When Ba$_2$BiTaO$_6$ (#12) is calculated with r2SCAN+D3(BJ)-ATM, the energy per atom referenced to the Fm-3m structure is -16.22 meV atom⁻¹.

When ordered Ba$_{0.5}$Ca$_{0.5}$TiO$_3$ (#123) (under an applied pressure of 12 GPa) is calculated with r²SCAN (remark: doubtful), the hole conductivity effective mass (directional harmonic mean) is 1.166 m₀.

When InSc2BN4 (Cm) (+0.75% biaxial strain in the (010) plane) is calculated with PBEsol, the lowest q = 0 optical phonon frequency ν$_{opt}$ (minus sign if imaginary) is -453.5 cm⁻¹.

When TaO$_2$ (#205) (keeping the RuO$_2$ lattice) is calculated with MACE-MPA-0 (machine-learned potential), the isotropic aggregate V$_P$ is 6.439 km s⁻¹, the speed of sound (shear waves, polycrystal) is 1.971 km s⁻¹ and the Debye temperature derived from elastic moduli is 310.0 K.